First-principles data

PBEsol gives Ni substituting for Al at the Σ5 (310)[001] symmetric tilt grain boundary in θ-CuAl2 (segregant areal density 1.1 nm^-2) (remark: not checked against measurements; may include another fault beside the boundary) a segregation energy from the same sort of site in bulk CuAl2 (negative if bound) at the most stable site of -0.94 eV.